Computed values

r2SCAN meta-GGA predicts that the (100) surface of lithium fluoride (LiF) in Fm3̄m, cubic has an ionization energy of 8.09 eV. In the lab, LiF (Fm-3m) shows an ionisation energy of 12 eV (approximate value, top of F 2p valence band). r2SCAN+rVV10 gives the (110) surface of Be₃TeSe₂ in Cmc2₁, orthorhombic an ionization energy of 6.08 eV.